Formula & Space group & System & Theory & Remark & Defect formation energy [eV] \\
\hline
trigonal K₃TiTa₂O₉ & P-3m1 & neutral vacancy on the tantalum sublattice, 30-atom cell, from the pure elements & HSE & doubtful: it includes the strain energy of another functional's geometry & 19.09 \\
orthorhombic CaGa₂Al & Pnma & neutral gallium self-interstitial, 32-atom cell, from the pure elements & GGA-PBEsol & - & 0.70 \\
trigonal Ba₃ScZr₂O₉ & P-3m1 & neutral barium antisite on the zirconium site, 30-atom cell, from the pure elements & r²SCAN & doubtful: it includes the strain energy of another functional's geometry & 8.09 \\
hexagonal ordered ScSe₀.₂₅S₀.₇₅ & P6₃/mmc & neutral vacancy on the scandium sublattice (next to 3 S and 3 Se), 48-atom cell, from the pure elements & r²SCAN+SOC & doubtful: it includes the strain energy of another functional's geometry & 1.32 \\